Calculated properties

B2 CoFe [Pm-3m], Pb substituting for Fe, 1 in 16
functional: PBEsol
substitution energy E_sub: 1.97 eV

Nb2Ir6AlSi3 [I4mm]
functional: GAM
cell volume per atom: 13.9 Å³ per atom

Ba2Au6Ge3 [P31m], neutral missing germanium atom, 33 atoms per supercell, pure elements as reference
functional: PET-MAD-S 1.6 (machine-learned potential)
ΔEf: 0.64 eV

Zr4Pd4In2BiSb [I-4]
functional: LAK
remark: doubtful: it includes the strain energy of another functional's geometry
ΔH_mix relative to Zr2Pd2InSb (I-42d) and Zr2Pd2InBi (I-42d): 0.504 meV/atom

ZrSn2S5Se [Cm], sheet, 1 layer
functional: HISS
conduction-band effective mass: 0.96 m_0

Hf2Ta2Se7Te [Pm], chlorine substitutional on selenium (site 5 of 7), 1 out of 14
functional: HSE06+D3(BJ)
substitution energy E_sub: -0.38 eV

ScAuAg [P4/nmm], (100)-oriented surface, 8.8 Å slab
functional: HSE06
calculated bandgap: 0.00 eV

Cd2Zn5S7 [R3m], neutral missing zinc atom (site 1 of 5), 42 atoms per supercell, pure elements as reference
functional: r2SCAN+D4
remark: doubtful: it includes the strain energy of another functional's geometry
ΔEf: 4.59 eV